Within HSE06, CsLaSe2O8 (P-3) is found to have a theoretical lowest direct bandgap of 6.22 eV and a theoretical Eg^SOC of 6.20 eV.
Within HSE06, SiAs2 (Pnma) is found to have a theoretical lowest direct bandgap of 1.28 eV and a theoretical Eg^SOC of 1.13 eV.
Within HSE06, PuThNa2N4 (P2/m) is found to have a theoretical lowest direct bandgap of 1.59 eV.
Within HSE06, FrSeO2Cl (P2_1/m) is found to have a theoretical lowest direct bandgap of 3.17 eV, a theoretical Eg^SOC of 3.11 eV and a theoretical min. direct gap (incl. SOC) of 3.16 eV.
C10H4Cl2N2S (P-1) was studied in HSE06, where its theoretical lowest direct bandgap equals 2.18 eV and its theoretical Eg^SOC equals 2.18 eV.
BaHI2 (C2/m) was studied in r2SCAN+rVV10, where its theoretical lowest direct bandgap equals 4.22 eV and its theoretical Eg^SOC equals 3.78 eV.
Within HSE06, CsHgAuSe2 (Cmme) is found to have a theoretical lowest direct bandgap of 2.32 eV, a theoretical Eg^SOC of 2.00 eV and a theoretical min. direct gap (incl. SOC) of 2.27 eV.
Within HSE06, IrCs2Te3O12 (C2/m) is found to have a theoretical lowest direct bandgap of 1.55 eV.